[r²SCAN+rVV10] one H atom on free-standing monolayer h-BN with an O-substituted single B vacancy (its 3 rim atoms replaced by O), where it lands (remark: within the noise): harmonic wavenumber ν̃ of the highest-frequency guest mode (rigid membrane) = 150 cm-1, harmonic wavenumber of the guest with the sheet held still (2nd highest mode, negative if imaginary) = -79 cm-1, guest-only harmonic frequency, 3rd highest mode (sheet fixed, imaginary shown negative) = -152 cm-1